{"formula": "wurtzite gallium nitride", "case": "gallium-vacancy-assisted migration of gallium-site magnesium, q=-4", "xc": "r2SCAN", "remark": "The guest and the vacancy have formal charges of one sign, so they may repel, and be kept together only by the definition; this method missed its lab check", "migration energy within the (0 0 1) plane [eV]": 2.22}
{"formula": "4H-silicon carbide", "case": "silicon-vacancy-assisted migration of silicon-site tin, q=0, unpaired electrons: 2", "xc": "RPA+ on HSE06's orbitals", "remark": "The program warned of gap_may_close and lost_moment; this method missed its lab check", "migration energy within the (0 0 1) plane [eV]": 6.30}
{"formula": "ordered zinc-blende GeSi", "case": "tungsten hopping between interstitial positions, q=0", "xc": "RPA+ on r2SCAN's orbitals", "remark": "At the highest saddle the closed shell isn't the lowest electronic state; If the spin changes on the way, to 2 unpaired electrons, the barrier in r2SCAN could be as low as 2.16 eV; If the spin changes on the way, to 2 unpaired electrons, the barrier in HSE06 could be as low as 2.18 eV; If the spin changes on the way, to 4 unpaired electrons, the barrier in r2SCAN in the smaller cell could be as low as 2.20 eV; r2SCAN's gap at that k-point is only 0.40 eV in one structure, and the RPA is unsure at small gaps; r2SCAN's own value at that k-point differs by 0.32 eV from that with the cell's usual sampling, so the defect's levels disperse or its state differs", "barrier to long-range migration in 3D [eV]": 2.53}
{"formula": "Al2O3", "case": "S migration by the interstitial mechanism, corundum, charge -2", "xc": "RPA+ on r2SCAN's orbitals", "remark": "this method missed its lab check", "barrier to long-range migration in 3D [eV]": 2.36}
{"formula": "bixbyite indium oxide", "case": "indium-vacancy-assisted migration of indium-site scandium, q=-3", "xc": "RPA+ on r2SCAN's orbitals", "remark": "this method missed its lab check", "barrier to long-range migration in 3D [eV]": 2.25}
{"formula": "AsAuBa", "sg": "No. 194", "case": "barium vacancy migration, path: the easiest", "xc": "r2SCAN+rVV10 on a learned potential's paths", "migration barrier E_m [eV]": 1.98}
{"formula": "B3Nb2", "sg": "No. 63", "case": "boron hopping between interstitial positions, path: the easiest", "xc": "r2SCAN on a learned potential's paths", "migration barrier E_m [eV]": 2.06}
{"formula": "Ge", "sg": "Fd-3m", "case": "In migration by the interstitial mechanism, diamond-cubic, charge +1", "xc": "r2SCAN", "E_mig for 3D diffusion [eV]": 1.23}
{"formula": "Si2N2O", "case": "Co migration by the interstitial mechanism, orthorhombic, charge +1, unpaired electrons: 2", "xc": "HSE06", "remark": "this method missed its lab check", "E_m along [0 0 1] [eV]": 0.26}
{"formula": "ZrO2", "sg": "P21/c", "case": "W migration by the interstitial mechanism, monoclinic, charge +6", "xc": "r2SCAN", "remark": "r2SCAN's barrier changed by -0.81 eV from the smaller supercell to the larger, so it may not be converged in the cell's size; The r2SCAN search in 96 sites also met a path whose top is at only about 2.0 eV", "E_m along [1 0 1] [eV]": 2.24, "upper bound to the energy barrier for migration in three dimensions [eV]": 2.90}
{"formula": "α-quartz germanium dioxide", "case": "oxygen-vacancy-assisted migration of oxygen-site sulfur, q=+2", "xc": "HSE06", "remark": "this method missed its lab check", "E_m along [0 0 1] [eV]": 2.91}
{"formula": "zinc-blende boron arsenide", "sg": "No. 216", "case": "boron-vacancy-assisted migration of boron-site indium, q=-3", "xc": "r2SCAN", "remark": "The r2SCAN search in 216 sites also met a path whose top is at only about 3.4 eV", "E_mig for 3D diffusion [eV]": 3.92, "highest transition state energy for dopant hopping [eV]": 1.38}